Q: What does B2GP-PLYP-D3(BJ)//ωB97X-D3(BJ) give for gaseous Mo(CO)3 (name: tricarbonylmolybdenum) (remark: this method's mean absolute error is over its lab check's limit)?
A: The first adiabatic ionization energy is 8.25 eV.

Task: estimate the PBEsol (partly with r2SCAN force constants) + T-matrix and Boltzmann transport result for an As substitutional in cubic diamond (C) (defect charge +1, concentration 1e20 cm⁻³, carrier-phonon scattering not included) (remark: the same calculation in r2SCAN missed its lab check on dopants that give free carriers; from a small supercell, whose images affect the defect strongly).
Answer: relative decrease in lattice thermal conductivity κ_L at 300 K 74 % and added lattice thermal resistivity Δ(1/κ_L) at 300 K 1.3 m K/kW

Q: What does PBE0-D3(BJ) give for gaseous Fe(acac)3 (acac: acetylacetonato) (remark: a ground state's spin is unsure)?
A: The energy of the doublet relative to the sextet is 64.7 kJ/mol and the energy of the quartet relative to the sextet is 78.9 kJ/mol.

Q: What does RPBE on r2SCAN geometries give for dissolved W in Ir [Fm-3m] (remark: the same calculation in r2SCAN missed its lab check on differences between solutes)?
A: The equilibrium E_a for diffusion via vacancies, from the ground-state site is 4.45 eV.

Task: estimate the r²SCAN result for a Ga atom (bonded to 4 O at 1.82 to 1.88 Å) in amorphous InGaZnO₄ generated with a cooling rate of 3 K/ps (melt-quench model no. 7, without defects) (remark: such values missed their lab check; a learned potential made the glass).
Answer: nuclear quadrupole coupling constant C_Q of ⁷¹Ga 23.9 MHz and electric-field-gradient (EFG) asymmetry η 0.16

Task: estimate the harmonic transition-state theory on RPBE//rev-vdW-DF2 result for the reaction Al(N(CH3)2)* + H* → Al* + HN(CH3)2* on Al-terminated θ-CuAl2(001) (remark: the saddle is only one stage's, and another may be higher; DFT didn't follow the whole path).
Answer: log10 of the forward rate coefficient in s⁻¹ per surface site at 200 °C, for unit coverages of the reactants 3.6, log10 of the forward rate coefficient in s⁻¹ per surface site at 300 °C, for unit coverages of the reactants 5.4, log10 of the forward rate coefficient in s⁻¹ per surface site at 400 °C, for unit coverages of the reactants 6.7 and log10 of the reverse rate constant in s⁻¹ at 300 °C, per site at unit coverages 4.2

Q: What does LAK give for LuNiAl4 [Cmcm] (r2SCAN structure, axes a < c < b)?
A: The G/A (ballistic) across (001) is 0.511 ×10¹⁵ S/m², the G/A (ballistic) across (100) is 0.556 ×10¹⁵ S/m², the G/A (ballistic) across (010) is 0.287 ×10¹⁵ S/m², the G/A (ballistic) across (110) is 0.542 ×10¹⁵ S/m², the G/A (ballistic) across (101) is 0.554 ×10¹⁵ S/m² and the G/A (ballistic) across (011) is 0.479 ×10¹⁵ S/m².

Q: What does ωB97M-V/SMD//B3LYP-D4 with no outer waters give for the aqueous conversion of [Cu(C5H7NO4)(H2O)]⁻ (distorted T-shaped, singlet, ligand bound by 1 amine N and 1 carboxyl O) to [Cu(C5H7NO4)(H2O)3]⁻ (tetrahedral, singlet, ligand bound by 1 amine N) (balanced by liquid water; ligand, in any protonation state: L-glutamate) (remark: not checked against measurements)?
A: The standard Gibbs free energy change at 25 °C is 25.2 kJ mol⁻¹.

Q: What does RPBE give for diffusion of the Mo self-interstitial along the coincidence interface of tetragonal MoSi2(110) with β-Si3N4(0001) (3:1 supercell match, relative rotation 29.9°, with the strain (3.1% and 2.8%) applied to Si₃N₄) (remark: the same calculation in r2SCAN missed its lab check; an idealized interface; metastable, as the host can rebuild around the defect; a path might leave an antisite behind)?
A: The migration energy barrier in the [1̄11] direction is 2.35 eV, the E_m in the plane, perpendicular to [1̄11] is 2.35 eV, the minimum migration barrier over directions, relative to the bulk value is 1.09 eV and the migration barrier in the easiest direction minus the bulk's, plus the segregation energy is -5.60 eV.

Task: estimate the ωB97M-V/SMD//B3LYP-D4 result for aqueous-phase scission of the silicon–germanium bond in SiH(GeH₃)F-GeH₃ (a molecular model for SiGe) by the F⁻ ion (3 added explicit waters, c(etchant) = 1 mol/L, along the associative path) (remark: this method missed its lab check).
Answer: electronic energy of the post-reaction complex with respect to the separated reactants -148.2 kJ mol⁻¹

Task: estimate the r2SCAN + a Boltzmann size-effect model result for FeB-type HfSi (single-crystalline, (110) top surface, in-plane current with I ⟂ [001], specularity parameter p = 0 at all surfaces) (remark: not checked against measurements; its bulk resistivity comes from a calculation that missed its lab check).
Answer: ρ(295 K) of a square wire, w = h = 5 nm 75.1 micro-ohm cm, ρ(295 K) of a square wire, w = h = 10 nm 46.7 micro-ohm cm and ρ(295 K) of a square wire, w = h = 20 nm 32.1 micro-ohm cm

Task: estimate the HSE06 on r2SCAN+rVV10 geometries result for tetragonal (P42/nmc) HfO2 with La on 6.25% of the cation sites and W on 3.12% of the cation sites (stress-free, one quasi-random Hf29La2WO64 cell) (remark: not checked against measurements; the tetragonal cell is distorted, and is tetragonal only on average).
Answer: computed bandgap energy (counting any defect levels) 4.41 eV

Task: estimate the rev-vdW-DF2 result for CH₃O overlayer on RhAl(110) with both Al and Rh exposed (in-plane cell area 1.01 nm²) (remark: not checked against measurements; the surface itself rearranges).
Answer: average formation energy per adsorbate at a coverage of 7.9 nm⁻², relative to gas-phase CH₄, H₂O and H₂ 0.37 eV, average formation energy per adsorbate at a coverage of 8.9 nm⁻², relative to gas-phase CH₄, H₂O and H₂ 0.42 eV and average formation energy per adsorbate at a coverage of 9.9 nm⁻², relative to gas-phase CH₄, H₂O and H₂ 0.55 eV

Task: estimate the r2SCAN+rVV10 with HSE06 band edges result for B on Te's site in 2H-MoTe2 [P63/mmc] (in the growth that favours it most, with chemical potentials relative to the elements of -0.3 eV for B and -0.07 eV for Te) (remark: not checked against measurements).
Answer: E_form at the VBM (q = 0) 2.87 eV, E_form at the VBM (q = -1) 3.31 eV and formation energy (E_F = E_g/2) 2.71 eV

Task: estimate the rev-vdW-DF2 result for the HCl/Mo(110) adsorption system (remark: some starts fell apart, so it may be short-lived).
Answer: vibrational zero-point energy change accompanying adsorption 0.02 eV, Bader charge on the adsorbate (net) -0.02 e, adsorption-induced work function shift Δφ for a surface area of 1.12 nm² per adsorbate -0.40 eV and highest harmonic vibrational frequency of the adsorbate 2615 cm^-1

Q: What does r²SCAN give for a N substitutional next to a B substitutional in c-Si (charge 0, C3v symmetry, local vibrational mode: the 2nd highest of 2, 2-fold degenerate)?
A: The harmonic vibrational frequency is 660 cm^-1, the harmonic mode frequency ω (64-site supercell, Brillouin zone sampled at one point) is 655 cm^-1 and the harmonic vibrational frequency with the defect's ¹⁴N replaced by ¹⁵N is 642 cm^-1.

Task: estimate the rev-vdW-DF2 result for dissociation of adsorbed CH₂ into CH* and H* on Si-terminated CoSi₂(111) (remark: this method missed its lab check).
Answer: E_TS − E_IS, with the adsorbed reactant as initial state 1.67 eV

Task: estimate the scalar-relativistic Hartree-Fock result for an isolated neutral Al–Bi atom pair (vs. E_cm, classical scattering on the repulsive part of V(r), lowest state found) (remark: not checked against measurements).
Answer: σ_MT(E = 100 eV) 4.29 Å², σ_MT(E = 300 eV) 2.61 Å², σ_MT(E = 1000 eV) 1.37 Å² and σ_MT(E = 3000 eV) 0.678 Å²

Q: What does r²SCAN give for the bcc Mo(110) / 1 atomic plane of hcp Ru(0001) / bcc Mo(110) junction (layers given from bottom to top, coincidence supercell of 14:15:14 surface cells, strain ≤ 1.8%, close-packed directions rotated by 11° then 11° from one crystal to the next) (remark: this method missed its lab check; an idealized interface; a layer is distorted or partly rebuilt)?
A: The work of adhesion between the ruthenium and the upper molybdenum is 4.90 J m-2.

Q: What does r2SCAN-D4/SMD//B3LYP-D4 with 12 explicit outer waters give for the aqueous equilibrium [Sn(H2O)5]²⁺ + C2H7NO ⇌ [Sn(C2H8NO)(OH)(H2O)2]²⁺ + 2 H2O (ligand, in any protonation state: ethanolamine) (remark: the same calculation in ωB97M-V/SMD missed its lab check; the method's mean absolute error on like measurements is 1.9 log units)?
A: The log10 K_assoc at T = 25 °C is 5.4.

Task: estimate the r2SCAN+rVV10 result for the reaction [C6H7N]* + Ru(tmm)(CO)3 → [C6H7N]Ru(tmm)(CO)2* + CO (Ru(tmm)(CO)3 = tricarbonyl(trimethylenemethane)ruthenium) at a full inhibitor layer of aniline (bound by aniline → aniline*; 1.8 per nm²) on bare Pt(111) (1.67 nm² cell) (remark: not checked against measurements; a spectator ligand has slipped on or left its metal; an unconfirmed saddle).
Answer: ΔE‡ relative to the separated reactants -0.40 eV and E_TS − E_IS, with the adsorbed state as initial state (IS) 0.36 eV

Q: What does RPBE give for adsorbed CO on clean NiAl(110) (associative (non-dissociative) adsorption at 1.08 nm⁻²)?
A: The shortest adsorbate–surface C–Ni distance is 1.78 Å.

Task: estimate the r2SCAN+rVV10 result for Si-doped antipolar orthorhombic Pbca ZrO₂ with 6.25% of the cation sites occupied by Si (coherent with the (111) plane of the polar phase at -1% biaxial strain, in its own most stable orientation, one SQS supercell (Zr₃₀Si₂O₆₄)).
Answer: average AIM (Bader) charge of Si 3.27 e, average AIM (Bader) charge of Zr 2.69 e and average AIM (Bader) charge of O -1.36 e

Q: What does r²SCAN give for interstitial H next to interstitial O in 4H-SiC [P63mc] (4H polytype, charge -1, Cs symmetry, atom: the defect's O, with 1 C and 1 Si as neighbours) (remark: the structure may be metastable in r2SCAN)?
A: The C-O-Si angle is 140 degrees.